DFT results

hexagonal HfAuB4 (P6/mmm) / DFT-LDA / average volume per atom 10.0 A^3/atom